DFT results

According to r2SCAN meta-GGA, rhombohedral NTa3 (R-3m, no. 166) has a ρ of 15.62 g/cm^3, an energy of cohesion of 7.83 eV per atom and a D(EF) of 0.317 per eV per atom.
According to r2SCAN meta-GGA, trigonal Hf2N3Y (P-3m1, no. 164) has a ρ of 10.87 g/cm^3, an E_hull (compound itself excluded from the hull) of 16 meV atom⁻¹, an energy of cohesion of 7.14 eV per atom and a D(EF) of 0.25 per eV per atom.